Mg0.9Zn0.1SiAs2 (I-42d, #122), disordered solid solution by HSE06 hybrid DFT → energy gap Eg from the VBM to the CB valley at k ≈ (0.07, 0, 1) 2.17 eV
As2Te2.222Se0.778 (C2/m, #12), disordered solid solution by HSE06 hybrid DFT → energy gap Eg from the VBM to the CB valley at k ≈ (0.03, 0, 0.31) 0.83 eV, energy gap Eg from the VBM to the CB valley at k ≈ (0.62, 0, −0.49) 0.83 eV, energy gap Eg from the VBM to the CB valley at k ≈ (0.26, 0, −0.47) 0.90 eV, Ec(k) − E_VBM at zone-boundary k = (1, 0, 0) 0.94 eV
GeSe1.25S0.75 (I-42d), random alloy by HSE06 hybrid DFT → energy gap Eg from the VBM to the CB valley at k ≈ (0.23, 0, 1) 2.81 eV, Ec(k) − E_VBM at zone-boundary k = (0.5, 0.5, 0) 2.99 eV
Cu2Zn0.125Mg0.875SiS4 (Pmn2_1, #31), disordered solid solution by HSE06 hybrid DFT → energy gap Eg from the VBM to the CB valley at k ≈ (0, 0, 0.4) 3.24 eV, energy gap Eg from the VBM to the CB valley at k ≈ (0, 0, 0.22) 3.37 eV, Ec(k) − E_VBM at zone-boundary k = (0, 0.5, 0) 3.40 eV
(As0.2335Sb0.7665)2Te3 (R-3m, #166), disordered solid solution by HSE06 hybrid DFT → energy gap Eg from the VBM to the CB valley at k ≈ (0, 0.13, 1.23) 0.65 eV, Ec(k) − E_VBM at zone-boundary k = (0.5, 0, 0.5) 0.66 eV, energy gap Eg from the VBM to the CB valley at k ≈ (0.13, 0.13, 0) 0.67 eV, energy gap Eg from the VBM to the CB valley at k ≈ (0.07, 0.07, 0) 0.70 eV, energy gap Eg from the VBM to the CB valley at k ≈ (0.23, 0, 0.8) 0.80 eV, Ec(k) − E_VBM at zone-boundary k = (0, 0.5, 1) 0.84 eV
Cu2CdSnTe2S2 (I-42m, #121), disordered solid solution by HSE06 hybrid DFT → Ec(k) − E_VBM at zone-boundary k = (0.5, 0.5, 0) 1.12 eV
Hf0.65Zr0.35Se3 (P2_1/m, #11), disordered solid solution by HSE06 hybrid DFT → Ec(k) − E_VBM at zone-boundary k = (0.5, 0, −0.5) 1.04 eV, Ec(k) − E_VBM at zone-boundary k = (0, 0, 0.5) 1.32 eV
Zr0.95Sn0.05O2 (P2_1/c, #14), disordered solid solution by HSE06 hybrid DFT → energy gap Eg from the VBM to the CB valley at k ≈ (0.45, 0, 0.14) 5.10 eV